First-principles data

Compound; System; Theory; Remark; Result
amorphous In-Ga-Zn-O (In:Ga:Zn = 2:2:1); Ga atom (bonded to 5 O at 1.86 to 2.06 Å) (the 3rd highest in coupling of 3 such), non-defective cell, melt-quench realization 5; LAK on r2SCAN geometries; "such values missed their lab check; a learned potential made the glass; the sign means little, as η is near 1"; quadrupole coupling C_Q of ⁷¹Ga -12.7 MHz
corundum-type gallium sesquioxide; C-on-O substitution, charge state +4, off-site C (interstitial–vacancy-like), free-carrier scattering neglected, directionally averaged; HSE06 (partly with r2SCAN force constants) + T-matrix and Boltzmann transport; "the same calculation in r2SCAN missed its lab check on dopants that give free carriers; the defect's scattering is probably a little low"; "threshold defect concentration (lowering the lattice thermal conductivity at 300 K by 10%) 1.2e+19 cm⁻³; threshold defect concentration (lowering the lattice thermal conductivity at 300 K by 50%) 2e+20 cm⁻³"